Simulation summary

Crystal; Space group; Case; Method; Remark; Result; experimental value
(001) Ta3Ge2Si4 surface; C222, orthorhombic; 20.0 Å thick film; DFT-PBE; -; DOS near E_F (about ±0.2 eV) 0.557 states/eV per atom; -
Cs3RbH4; Pm-3m, cubic; -; DFT-PBEsol; -; "calculated density 3.417 g/cm³; average nearest-neighbor distance 3.095 Å; a-axis length 6.191 Å; average distance from Rb to its 6 nearest neighbors 3.095 Å; average distance from Cs to its 6 nearest neighbors 3.095 Å"; -
KO4Br; I41/a, tetragonal; -; RPBE; -; calculated energy band gap 3.14 eV; -
(11-20) MgCdZnO3 surface; P3m1, trigonal; 6.7 Å thick film; DFT-PBE; -; E_vac − E_VBM 5.56 eV; -
(11-20) MgZnO2 surface; P3m1, trigonal; 9.8 Å thick film; DFT-PBEsol; -; E_vac − E_VBM 5.73 eV; -
epsilon-Ti2N; P42/mnm; neutral N vacancy, 24-atom cell, N-rich; DFT-PBEsol; -; formation energy E_f 4.79 eV; -
(001) YInN2 surface; I41/amd, tetragonal; 7.0 Å thick film; DFT (LDA); doubtful: it includes the strain energy of another functional's geometry; E_surf 1.27 J m-2; -
(0001) corundum-type indium(III) oxide surface; -; 7.3 Å thick film; DFT-PBE; -; E_vac − E_VBM 6.77 eV; In2O3 (Ia-3): ionisation energy 8.15 eV
Sc2BC2; I4/mmm, tetragonal; neutral B vacancy, 25-atom supercell at -0.75% (001) epitaxial strain; DFT-PBEsol; -; "mean radial displacement of the defect's first coordination shell (positive outward) 0.224 Å; greatest distance moved by any host atom 0.224 Å"; -
(0001) Au2Ag surface; P-3m1, trigonal; 7.0 Å thick film; DFT-r2SCAN; -; E_surf 0.74 J m-2; -
ScAlO3; R32; neutral Al vacancy, 40-atom cell, from the pure elements; SevenNet-l3i5 (machine-learned potential); -; formation energy E_f 10.37 eV; -
Ge3Si13; Cm, monoclinic; neutral Ge vacancy (next to 3 Ge and 1 Si), 32-atom supercell, Ge-rich conditions; DFT-PBE; doubtful: it includes the strain energy of another functional's geometry; formation energy E_f 2.27 eV; -